Simulation summary

Compound & Symmetry & Case & Theory & Workfunction [eV] \\
\hline
Nb5Ge3C & P63/mcm & (0001) surface & r2SCAN & 3.70 \\
Fe9Nb2Zr & No. 166 & (10-17) surface plane & r2SCAN & 4.03 \\
Sc2PbO2 & No. 139 & (103) surface plane & r2SCAN & 3.66 \\
Al2Mg4La & No. 136 & (301) surface plane & r2SCAN & 3.55 \\